First-principles data

HSE06-D3(BJ)//r²SCAN+rVV10 predicts that the reaction Hf(OCH3)3* + F* + CH3OH(g) → Hf(OCH3)4* + HF(g) at a top Hf atom (originally bonded to 6 F) on (-111) facet of HfF4 (1.78 nm² cell) (remark: not checked against measurements; a state may be metastable) has a ΔE_uptake of the ligand of 0.47 eV.

HSE06-D3(BJ)//r²SCAN+rVV10 gives the reaction Zr(NH3)* + NH3(g) → Zr(NH3)2* at a top Zr atom (originally bonded to 6 F; already out on the surface, 6.4 Å from its lattice site) on ZrO2(-111) (monoclinic, fluorinated surface, 18.0 F/nm²) (in a rebuilt form of the surface, 1.33 nm² cell) (remark: not checked against measurements; includes a rearrangement of the surface; the last uptake includes an O atom's return to its site; the surface has many rebuilt forms, and lower ones may exist; the surface is metastable, as it has a lower form) a ΔE_uptake of the ligand of -1.62 eV.

ωB97M-V//r²SCAN+rVV10 predicts that the reaction Al* + F* + H2(g) → AlH* + HF(g) at a top Al atom (originally bonded to 6 F) on sixfold-coordinated site on the α-AlF3 (01-12) surface (1.92 nm² cell) (remark: not checked against measurements) has a ΔE_uptake of the ligand of 1.85 eV.